amorphous InGaZnO4 (cooled at 3 K/ps), O atom (neighbours Zn at 1.87 Å (which has 3 O), Ga at 1.94 Å (5 O), In at 2.16 Å (6 O), In at 2.56 Å (5 O); 2.57 Å from the defect) at an O vacancy (charge +1; the missing O was bonded to 2 In and 1 Zn; nearest metals Zn at 1.9 Å, In at 2.0 Å, In at 2.0 Å, Ga at 3.3 Å and Zn at 3.6 Å) by DFT (r2SCAN) (remark: not checked against measurements; a learned potential made the glass; this form is never the stable one in HSE06) -> isotropic component of the ¹⁷O hyperfine tensor -48.6 MHz, principal ¹⁷O hyperfine coupling constant of smallest magnitude -39.5 MHz, intermediate-magnitude principal value of the ¹⁷O hyperfine tensor -39.9 MHz, ¹⁷O hyperfine tensor eigenvalue of greatest magnitude -66.4 MHz
amorphous multicomponent oxide with In, Ga and Zn cations in a mole ratio of 1:1:2, O atom (neighbours Ga at 1.84 Å (which has 4 O), Zn at 1.94 Å (4 O), In at 2.06 Å (5 O); 2.62 Å from the defect) at an O vacancy (charge +1; the missing O was bonded to 1 In, 1 Ga and 2 Zn; nearest metals Zn at 2.2 Å, Ga at 2.3 Å, In at 2.5 Å, Zn at 2.7 Å and Zn at 2.9 Å) by HSE06 on r²SCAN geometries (remark: not checked against measurements; a learned potential made the glass; this form is never the stable one in HSE06) -> isotropic component of the ¹⁷O hyperfine tensor -68.3 MHz, principal ¹⁷O hyperfine coupling constant of smallest magnitude -59.8 MHz, intermediate-magnitude principal value of the ¹⁷O hyperfine tensor -60.1 MHz, ¹⁷O hyperfine tensor eigenvalue of greatest magnitude -85.1 MHz
amorphous multicomponent oxide with In, Ga and Zn cations in a mole ratio of 1:3:2, O atom (neighbours Ga at 1.84 Å (which has 4 O), Ga at 1.88 Å (3 O), Ga at 2.18 Å (5 O); 2.96 Å from the defect) at an O vacancy (charge +1; the missing O was bonded to 3 Ga; nearest metals Ga at 1.7 Å, Ga at 1.9 Å, Ga at 2.2 Å, Ga at 3.4 Å and Ga at 3.5 Å) by DFT (r2SCAN) (remark: not checked against measurements; a learned potential made the glass; this form is never the stable one in HSE06) -> isotropic component of the ¹⁷O hyperfine tensor -46.1 MHz, principal ¹⁷O hyperfine coupling constant of smallest magnitude -28.1 MHz, intermediate-magnitude principal value of the ¹⁷O hyperfine tensor -28.2 MHz, ¹⁷O hyperfine tensor eigenvalue of greatest magnitude -82.0 MHz
Ga2O3 in the amorphous state, O atom (neighbours Ga at 1.80 Å (which has 4 O), Ga at 1.85 Å (4 O); 2.67 Å from the defect) at an O vacancy (charge +1; the missing O was bonded to 3 Ga; nearest metals Ga at 1.5 Å, Ga at 1.8 Å, Ga at 2.3 Å, Ga at 3.2 Å and Ga at 3.3 Å) by HSE06 on r²SCAN geometries (remark: not checked against measurements; a learned potential made the glass; this form is never the stable one in HSE06) -> isotropic component of the ¹⁷O hyperfine tensor -33.9 MHz, principal ¹⁷O hyperfine coupling constant of smallest magnitude -12.2 MHz, intermediate-magnitude principal value of the ¹⁷O hyperfine tensor -12.9 MHz, ¹⁷O hyperfine tensor eigenvalue of greatest magnitude -76.7 MHz